First-principles data

ωB97M-V//ωB97X-D3(BJ) run on gaseous SbCl2(OSiMe3), name: dichloro(trimethylsiloxo)antimony finished: C 2p contribution to the orbital from which the electron is removed in vertical ionisation = 48 %, O 2p contribution to the orbital from which the electron is removed in vertical ionisation = 24 %, Si 3p contribution to the orbital from which the electron is removed in vertical ionisation = 7 %, Cl 3p contribution to the orbital from which the electron is removed in vertical ionisation = 6 %, H 1s contribution to the orbital from which the electron is removed in vertical ionisation = 5 %, root-mean-square radius of the orbital emptied on vertical ionisation = 2.2 Å